Simulation summary

When cyclo[C(CH)CHCHCHCH]* → cyclo[C(C)CHCHCHCH]* + H* on Ru(0001) is calculated with harmonic transition-state theory on optB88-vdW//rev-vdW-DF2 (remark: the same calculation in rev-vdW-DF2 missed its lab check on barriers), the log10 of the forward rate constant in s⁻¹ (200 °C) is 9.7, the log10 of the forward rate constant in s⁻¹ (300 °C) is 10.3, the log10 of the forward rate constant in s⁻¹ (400 °C) is 10.8 and the log10 of the backward rate constant in s⁻¹ (300 °C, per site at unit coverages) is 7.8.
We ran harmonic transition-state theory on r2SCAN+rVV10//rev-vdW-DF2 on SiBr₃(a) → SiBr₂(a) + Br(a) on the Mo(111) facet (remark: the same calculation in rev-vdW-DF2 missed its lab check on barriers) and found that its log10 of the forward rate constant in s⁻¹ (200 °C) is 10.7, its log10 of the forward rate constant in s⁻¹ (300 °C) is 11.0, its log10 of the forward rate constant in s⁻¹ (400 °C) is 11.3 and its log10 of the backward rate constant in s⁻¹ (300 °C, per site at unit coverages) is 1.2.
We ran harmonic transition-state theory on RPBE//rev-vdW-DF2 on the reaction Ir(MeCp)(chd)* → Ir(cyclo[C(CH2)CHCHCHCH])(chd)* + H* on Ir(111) precovered with 3.7 NH per nm² (1.61 nm² cell, chd: 1,3-cyclohexadiene) (remark: the search may have missed a lower arrangement of the layer; may be too fast, as any rise to the separated fragments isn't counted; the reactant is unbound in this method, so this means little) and found that its log10 of the forward rate constant in s⁻¹ (200 °C) is 0.0, its log10 of the forward rate constant in s⁻¹ (300 °C) is 2.3 and its log10 of the forward rate constant in s⁻¹ (400 °C) is 3.8.
When the CH₂CHCH₂* + O* → CH₂CHCH* + OH* step on the (111) surface of Rh is calculated with harmonic transition-state theory on optB88-vdW//rev-vdW-DF2 (remark: the same calculation in rev-vdW-DF2 missed its lab check on barriers), the log10 of the forward rate constant in s⁻¹ (200 °C, per site at unit coverages) is -2.6, the log10 of the forward rate constant in s⁻¹ (300 °C, per site at unit coverages) is 0.1, the log10 of the forward rate constant in s⁻¹ (400 °C, per site at unit coverages) is 2.0 and the log10 of the backward rate constant in s⁻¹ (300 °C, per site at unit coverages) is 3.6.